First-principles data

When initially unpassivated, dimerized germanium (100) in the buckled p(2×2) structure, after taking up 4.7 HBr per nm² by adsorption (1.28 nm² cell) is calculated with r2SCAN+rVV10 (remark: a rebuilt layer, which a real surface needn't reach; from a provisional projection), the mean Br-Ge ICOHP for added Br bonded to 1 Ge is -5.79 eV and the mean Br-Ge bond order (ICOBI) for added Br bonded to 1 Ge is 0.92.